crystal & space group & case & theory & remark & result \\
\hline
RbSiH2 & No. 5 & +1% isotropic strain within the (100) plane & r2SCAN & - & energy relative to the unstrained cell 0.291 meV/atom; mean in-plane stress, positive in tension 0.184 GPa \\
Mg3BN3 & P4/mmm & -1% uniaxial strain along [001] & r2SCAN & - & energy relative to the unstrained cell 0.969 meV/atom; uniaxial stress, positive in tension -2.807 GPa \\
LaH2I & No. 164 & under +3.6% shear between [11-20] and [0001] & r2SCAN+rVV10+SOC & - & energy relative to the unstrained cell 0.710 meV/atom; shear stress 0.295 GPa \\
zincblende BeO & - & +1.5% isotropic strain within the (001) plane & WC & - & energy relative to the unstrained cell 3.252 meV/atom; mean in-plane stress, positive in tension 4.939 GPa \\
Pb2Sn2Se2TeS & No. 8 & uniaxial strain ε = -0.8% along [010] & PET-OMAD-S (machine-learned potential) & - & energy relative to the unstrained cell 0.217 meV/atom; uniaxial stress, positive in tension -0.323 GPa \\
BiTlF6 & R-3 & +1.2% biaxial strain in the (10-10) plane & PBEsol & - & energy relative to the unstrained cell 0.490 meV/atom; mean in-plane stress, positive in tension 0.330 GPa \\
Ga4AlP4As & No. 44 & -0.8% isotropic strain within the (010) plane & PBEsol & - & energy relative to the unstrained cell 1.465 meV/atom; mean in-plane stress, positive in tension -1.429 GPa \\
ZnMoN2 & No. 194 & +0.75% isotropic strain within the (10-10) plane & LDA & - & energy relative to the unstrained cell 1.847 meV/atom; mean in-plane stress, positive in tension 4.068 GPa \\
NaLiAu2Pb2Te4 & No. 3 & uniaxial strain ε = -1% along [100] & PET-OMat-S (machine-learned potential) & - & energy relative to the unstrained cell 0.249 meV/atom; uniaxial stress, positive in tension -0.245 GPa \\
BaTaNbO6 & No. 8 & uniaxial strain ε = -0.75% along [001] & PBEsol & - & energy relative to the unstrained cell 0.344 meV/atom; uniaxial stress, positive in tension -0.961 GPa \\
α-SrSiO3 & - & +1.2% isotropic strain within the (001) plane & MACE-MPA-0 (machine-learned potential) & - & energy relative to the unstrained cell 1.448 meV/atom; mean in-plane stress, positive in tension 1.231 GPa \\
In2Ga2AsSb3 & No. 25 & -1% isotropic strain within the (100) plane & r2SCAN & - & energy relative to the unstrained cell 1.735 meV/atom; mean in-plane stress, positive in tension -0.939 GPa \\
cubic InN & - & -0.8% isotropic strain within the (001) plane & r2SCAN & - & energy relative to the unstrained cell 0.937 meV/atom; mean in-plane stress, positive in tension -1.121 GPa \\
9R-BaRuO3 & No. 166 & uniaxial strain ε = +1.6% along [0001] & HSE12s+SOC & - & energy relative to the unstrained cell 2.373 meV/atom; uniaxial stress, positive in tension 3.510 GPa \\
PdSe2 & No. 61 & uniaxial strain ε = +2% along [100] & PBEsol & - & energy relative to the unstrained cell 0.645 meV/atom; uniaxial stress, positive in tension 0.817 GPa \\
β-CoGa & - & uniaxial strain ε = -1% along [001] & LAK & - & energy relative to the unstrained cell 0.609 meV/atom; uniaxial stress, positive in tension -1.426 GPa \\
anatase TiO2 & - & biaxially strained by +1.6% in the (001) plane, cell otherwise fixed & PET-OMat-S (machine-learned potential) & - & energy relative to the unstrained cell 8.411 meV/atom; mean in-plane stress, positive in tension 6.861 GPa \\
HfCoNiSi3 & No. 160 & -1% isotropic strain within the (0001) plane & PET-OMAD-S (machine-learned potential) & - & energy relative to the unstrained cell 1.869 meV/atom; mean in-plane stress, positive in tension -2.177 GPa \\
ScAlN2 & P4/mmm & +2.4% biaxial strain in the (001) plane & PET-MAD-S 1.6+D3(BJ) (machine-learned potential) & - & energy relative to the unstrained cell 15.53 meV/atom; mean in-plane stress, positive in tension 9.887 GPa \\
GaAl2N3 & No. 139 & +1.6% isotropic strain within the (001) plane & PBEsol & - & energy relative to the unstrained cell 5.786 meV/atom; mean in-plane stress, positive in tension 6.540 GPa \\
Al2Se3 & Cc & +1% biaxial strain in the (001) plane & PBEsol & - & energy relative to the unstrained cell 0.948 meV/atom; mean in-plane stress, positive in tension 0.600 GPa \\
beta-Ga2Se3 & - & -0.8% isotropic strain within the (001) plane & r2SCAN+rVV10 & - & energy relative to the unstrained cell 0.916 meV/atom; mean in-plane stress, positive in tension -0.761 GPa \\
In3Al2GaSb6 & No. 157 & biaxially strained by +1.5% in the (0001) plane, cell otherwise fixed & r2SCAN & - & energy relative to the unstrained cell 5.171 meV/atom; mean in-plane stress, positive in tension 1.662 GPa \\
LiLuC2O6 & No. 148 & uniaxial strain ε = +0.8% along [0001] & r2SCAN & - & energy relative to the unstrained cell 0.176 meV/atom; uniaxial stress, positive in tension 0.678 GPa \\
laitakarite (Bi4Se3) & - & +2% isotropic strain within the (0001) plane & r2SCAN+D3(BJ) & - & energy relative to the unstrained cell 5.409 meV/atom; mean in-plane stress, positive in tension 1.399 GPa \\
Li6S2Se & No. 139 & +1.5% isotropic strain within the (001) plane & r2SCAN & - & energy relative to the unstrained cell 2.039 meV/atom; mean in-plane stress, positive in tension 1.319 GPa \\
Mg2CdZnO4 & No. 160 & uniaxial strain ε = +1% along [0001] & PBEsol & - & energy relative to the unstrained cell 0.709 meV/atom; uniaxial stress, positive in tension 2.504 GPa \\
Cs2ScAlTe4 & No. 5 & +3% isotropic strain within the (001) plane & SOGGA11 & doubtful: it relaxed to a cell whose proportions differ from the given one's by over 8% & energy relative to the unstrained cell 4.057 meV/atom; mean in-plane stress, positive in tension 0.392 GPa \\
Ga2TeSe & No. 187 & uniaxial strain ε = -2.4% along [11-20] & PET-OMAD-S+D3(BJ) (machine-learned potential) & - & energy relative to the unstrained cell 3.582 meV/atom; uniaxial stress, positive in tension -1.930 GPa \\
SrBiAsO6 & No. 149 & -2.4% isotropic strain within the (0001) plane & r2SCAN & - & energy relative to the unstrained cell 15.20 meV/atom; mean in-plane stress, positive in tension -7.263 GPa \\
B4P3Sb & P3m1 & -0.5% uniaxial strain along [1-100] & r2SCAN & - & energy relative to the unstrained cell 0.361 meV/atom; uniaxial stress, positive in tension -1.737 GPa \\
CsTlIn2I4 & P2/m & +1% uniaxial strain along [010], other dimensions held & r2SCAN & - & energy relative to the unstrained cell 0.296 meV/atom; uniaxial stress, positive in tension 0.201 GPa \\